orthorhombic LiCu3SiTe2Se2 (#62) | r2SCAN | energy of formation: -0.37 eV/atom
tetragonal RhNbO4 (#109) | r2SCAN | calculated band gap: 1.23 eV
hexagonal magnesium monosulfide (#194) | HSE06 | energy of formation: -1.58 eV/atom; vs measured: MgS (Fm-3m): formation enthalpy -346 kJ/mol, or -1.793 eV/atom (298.15 K)
BaLu2Hf4S12 (P-3), element: S | r²SCAN+rVV10 | energy of a vacancy of S in a face: 4.61 eV
tetragonal Li2AgAsS4 (#82) | r²SCAN+rVV10 | net moment: 0.00 μB/atom
hexagonal MoCoP(11-21) slab (#189) | RPBE | adsorption energy of N by RPBE: -1.13 eV
wulfenite (PbMoO4) (I41/a) | r²SCAN+rVV10 | net moment: 0.00 μB/atom
Pd5RuTe4 (C2) | r2SCAN | density: 8.92 g/cm³ | cohesive energy: 3.88 eV/atom | states at Fermi level: 0.505 per eV per atom
tetragonal Mg5Bi2Te2 (#115) | r²SCAN+rVV10 | shear modulus: 15 GPa | Young's modulus: 40 GPa
orthorhombic GaAlO3(010) slab (#33) | band alignment in G0W0 (on r²SCAN's bands) | ionisation energy by G0W0: 9.94 eV | electron affinity by G0W0 at the most stable face: 3.42 eV
chalcopyrite cadmium germanium diarsenide (#122) | r2SCAN | net moment: 0.00 μB/atom
tetragonal W5Ge3 (#99) | r2SCAN | calculated band gap: 0.00 eV
cubic Lu2CdSe4(100) slab (#227) | r²SCAN+rVV10 | surface energy: 0.73 J/m2
monoclinic Sc4TiTaC5(001) slab (#5) | r2SCAN | work function: 2.37 eV
rhombohedral Pt4ZnGa4Si3(0001) slab (#160) | r2SCAN | surface energy: 0.98 J/m2
CsBa3Ni8Ge2As6 (P4/mmm) | r2SCAN | net moment: 0.00 μB/atom
Ti2MnAl (Pmma) | r2SCAN | net moment: 0.00 μB/atom
monoclinic Li7Hf14N18 (#12) | r2SCAN | bulk modulus: 194 GPa
orthorhombic U2Ni9Al (#71) | PBEsol | energy of formation: -0.27 eV/atom
monoclinic Tl2MoO6 (#13) | r2SCAN | net moment: 0.00 μB/atom
triclinic Ba15Sr7GdCrAs16 (#1) | a learned potential, harmonic, on a structure that the potential relaxed and DFT didn't | lowest optical phonon at Γ (negative if imaginary) by a learned potential: 19 cm⁻¹ | highest phonon at Γ without the LO shift by a learned potential: 186 cm⁻¹ | lowest phonon among the waves that double the cell (negative if imaginary) by a learned potential: 4 cm⁻¹ | most imaginary phonon (negative, or 0 if there is none) by a learned potential: 0 cm⁻¹ | top of the phonon spectrum by a learned potential: 193 cm⁻¹ | mean phonon frequency by a learned potential: 103 cm⁻¹
hexagonal Hf15MoC16 (#194) | r2SCAN | energy of formation: -1.02 eV/atom
tetragonal Pt4Si (#129) | r2SCAN | density: 17.44 g/cm³ | energy above competing phases: 4 meV/atom | cohesive energy: 5.94 eV/atom | states at Fermi level: 0.45 per eV per atom
hexagonal Mg4Zn3O7 (#173) | HSE06 with spin-orbit coupling where it matters, over all directions | mean electron mass: 0.34 m_e